Within WC, rock-salt HgTe (under an applied pressure of 4 GPa) is found to have a density of electronic states g(E) within roughly 0.2 eV on either side of the Fermi level of 0.514 states/eV per atom and a Fermi velocity averaged over the Fermi surface of 9.223 10⁵ m/s.
Hg<sub>2</sub>SeTe (Pmmn) was studied in rSCAN, where its density of electronic states g(E) within roughly 0.2 eV on either side of the Fermi level equals 0.519 states/eV per atom.
LuRh2Ni (P4/mmm) (on the lattice of LuPt2Ni) was studied in mTASK, where its density of electronic states g(E) within roughly 0.2 eV on either side of the Fermi level equals 0.801 states/eV per atom, its Fermi velocity averaged over the Fermi surface equals 4.043 10⁵ m/s, its spin polarization P close to the Fermi level equals -27.71 % and its max. atomic spin moment m<sub>s</sub> equals 0.806 μ_B.
face-centered cubic Ru was studied in HSE12s, where its density of electronic states g(E) within roughly 0.2 eV on either side of the Fermi level equals 0.809 states/eV per atom and its Fermi velocity averaged over the Fermi surface equals 9.968 10⁵ m/s.
Within r2SCAN, Si<sub>7</sub>C (Pm) (under an applied pressure of 2.5 GPa) is found to have a density of electronic states g(E) within roughly 0.2 eV on either side of the Fermi level of 0.055 states/eV per atom.
Within rev-vdW-DF2, WSn<sub>2</sub>S<sub>3</sub>Te<sub>2</sub>Se (Cm) is found to have a density of electronic states g(E) within roughly 0.2 eV on either side of the Fermi level of 0.535 states/eV per atom.
Within PBEsol, Cu<sub>2</sub>SnSb (P-6m2) is found to have a density of electronic states g(E) within roughly 0.2 eV on either side of the Fermi level of 0.382 states/eV per atom.
WC-type NbN (P-6m2) was studied in HSE06, where its density of electronic states g(E) within roughly 0.2 eV on either side of the Fermi level equals 0.026 states/eV per atom.
PdCuAsO (P4/nmm) (+1.5% biaxial strain parallel to (001)) was studied in MS-B86bl, where its density of electronic states g(E) within roughly 0.2 eV on either side of the Fermi level equals 0.533 states/eV per atom.
FeAl<sub>2</sub>B<sub>2</sub> (P4/mbm) was studied in PBEsol, where its density of electronic states g(E) within roughly 0.2 eV on either side of the Fermi level equals 0.380 states/eV per atom, its spin polarization P close to the Fermi level equals 7.82 %, its VRH shear modulus G equals 134.6 GPa, its Hill-averaged Young's modulus equals 331.8 GPa, its c<sub>11</sub> equals 461.2 GPa and its c<sub>12</sub> equals 102.4 GPa.
YPt2B2C (I4/mmm) (+2% uniaxial strain along [001], other dimensions held) was studied in rev-vdW-DF2, where its density of electronic states g(E) within roughly 0.2 eV on either side of the Fermi level equals 0.370 states/eV per atom.
Within r2SCAN+SOC, Ti<sub>3</sub>GaC (Pm-3m) (-3% biaxial strain parallel to (001)) is found to have a density of electronic states g(E) within roughly 0.2 eV on either side of the Fermi level of 0.605 states/eV per atom, an energy difference ΔE with respect to the unstrained lattice of 34.06 meV per atom and an average in-plane stress (σ<sub>xx</sub> + σ<sub>yy</sub>)/2 (tensile > 0) of -13.60 GPa.
Ba<sub>2</sub>YZrO<sub>6</sub> (C2/m) (+0.75% biaxial strain parallel to (010)) was studied in LDA, where its density of electronic states g(E) within roughly 0.2 eV on either side of the Fermi level equals 1.028 states/eV per atom.
CoNiAl (P3m1) was studied in MS-B86bl, where its density of electronic states g(E) within roughly 0.2 eV on either side of the Fermi level equals 0.928 states/eV per atom, its spin polarization P close to the Fermi level equals -49.94 % and its max. atomic spin moment m<sub>s</sub> equals 1.948 μ_B.
TaRh (P4/nmm) was studied in HSE06, where its density of electronic states g(E) within roughly 0.2 eV on either side of the Fermi level equals 0.571 states/eV per atom and its Fermi velocity averaged over the Fermi surface equals 5.644 10⁵ m/s.
Within r2SCAN, TaNiGa (P-62m) (-2% biaxial strain in the (0001) plane) is found to have a density of electronic states g(E) within roughly 0.2 eV on either side of the Fermi level of 0.354 states/eV per atom, an energy difference ΔE with respect to the unstrained lattice of 8.661 meV per atom and an average in-plane stress (σ<sub>xx</sub> + σ<sub>yy</sub>)/2 (tensile > 0) of -5.129 GPa.